Calculated properties

- Y2Sc2Ga3N7 (Imm2): HSEsol theoretical bandgap energy 2.00 eV